{"compound": "bare NiAl(110)", "system": "C atom (in C6H18N3Si; bonded to 3 H and N; one of 6 alike) of reacted SiH(NMe2)3 (split into C6H18N3Si (on Al and Ni) and H (on Ni)), coverage 1.08 per nm²", "method": "r2SCAN on r2SCAN+rVV10 geometries", "remark": "other products may be lower", "ground-state QTAIM charge of C [e]": 0.26, "max–min spread in initial-state C 1s chemical shifts among like atoms [eV]": 0.49}
{"compound": "α-cristobalite SiO2(101) with 4.9 single silanols per nm²", "system": "C atom (in C13H17HfO4; bonded to H, O and 2 C) of the adsorbed product of the step O-Hf(MeCp)2(OMe)* + O3 → O-Hf(MeCp)(OMe)(MeCpO3)* (earlier: Hf(MeCp)2Me(OMe) binds at O-H and loses Me as CH4), coverage 0.61 per nm²", "method": "r2SCAN on r2SCAN+rVV10 geometries", "remark": "the product may have lower forms", "ground-state QTAIM charge of C [e]": 0.46, "QTAIM charge of C in the presence of the core hole, including the hole's charge [e]": -0.53, "increase in the adsorbate's Bader electron population with the core hole (an overestimate of the charge transfer)": 0.07}
{"compound": "clean Ir(111)", "system": "C atom (in CHO; bonded to H and O, and to Ir of the surface) of reacted HCHO (split into CHO (on Ir) and H (on Ir)), adsorbate coverage of 0.98 per nm²", "method": "r2SCAN on r2SCAN+rVV10 geometries", "remark": "other products may be lower", "ground-state QTAIM charge of C [e]": 0.73, "QTAIM charge of C in the presence of the core hole, including the hole's charge [e]": -0.17, "increase in the adsorbate's Bader electron population with the core hole (an overestimate of the charge transfer)": 1.08}
{"compound": "gaseous 1-methylcyclopentadiene (MeCpH)", "system": "C atom (bonded to H and 2 C; C-C 1.35 to 1.50 Å), free molecule", "method": "r2SCAN on r2SCAN+rVV10 geometries", "ground-state QTAIM charge of C [e]": -0.06, "QTAIM charge of C in the presence of the core hole, including the hole's charge [e]": -1.18}
{"compound": "bare RuAl(110)", "system": "C atom (bonded to 2 H, C and Al, and to Ru of the surface; C-C 1.53 Å, C-Al 2.20 Å, C-surface Ru 2.32 Å) of intact adsorbed AlEt3, coverage 1.00 per nm²", "method": "r2SCAN on r2SCAN+rVV10 geometries", "ground-state QTAIM charge of C [e]": -0.42, "QTAIM charge of C in the presence of the core hole, including the hole's charge [e]": -1.18, "increase in the adsorbate's Bader electron population with the core hole (an overestimate of the charge transfer)": 0.63}
{"compound": "bare (001) surface of C54-TiSi₂", "system": "C atom (bonded to 3 H and N; one of 2 alike) of intact adsorbed SiMe3(NMe2), adsorbate coverage of 0.64 per nm²", "method": "r2SCAN on r2SCAN+rVV10 geometries", "remark": "the thin slab distorts; the surface is metastable, as it has a lower form; a bond of the surface opens", "ground-state QTAIM charge of C [e]": 0.27, "QTAIM charge of C in the presence of the core hole, including the hole's charge [e]": -0.83, "increase in the adsorbate's Bader electron population with the core hole (an overestimate of the charge transfer)": 0.31, "max–min spread in initial-state C 1s chemical shifts among like atoms [eV]": 0.06}
{"compound": "clean Rh(111)", "system": "C atom (in C4H9S; bonded to 3 H and C) of reacted BuSH (split into C4H9S (on Rh) and H (on Rh)), adsorbate coverage of 1.01 per nm²", "method": "r2SCAN on r2SCAN+rVV10 geometries", "remark": "other products may be lower", "ground-state QTAIM charge of C [e]": 0.02, "QTAIM charge of C in the presence of the core hole, including the hole's charge [e]": -1.12, "increase in the adsorbate's Bader electron population with the core hole (an overestimate of the charge transfer)": 0.37}
{"compound": "clean Ru(0001)", "system": "C atom (bonded to 2 H, N and C) of intact adsorbed BuNH2, adsorbate coverage of 0.99 per nm²", "method": "r2SCAN on r2SCAN+rVV10 geometries", "ground-state QTAIM charge of C [e]": 0.33, "QTAIM charge of C in the presence of the core hole, including the hole's charge [e]": -0.77, "increase in the adsorbate's Bader electron population with the core hole (an overestimate of the charge transfer)": 0.44}